At the r²SCAN level, orthorhombic Zr2Pt4Al3 (No. 64) shows a per-atom electron population of the occupied Zr(4d) states of 2.9, an occupied Zr 4d band center relative to the Fermi level of -2.63 eV, a per-atom electron population of the occupied Pt(5d) states of 9.0, an occupied Pt 5d band center relative to the Fermi level of -4.18 eV, a per-atom electron population of the occupied Al(3p) states of 2.3 and an occupied Al 3p band center relative to the Fermi level of -4.08 eV.
At the HSE level, monoclinic Rb3Pm2DyO6 (No. 12) (remark: 4f levels left out) shows a theoretical band gap of 4.93 eV.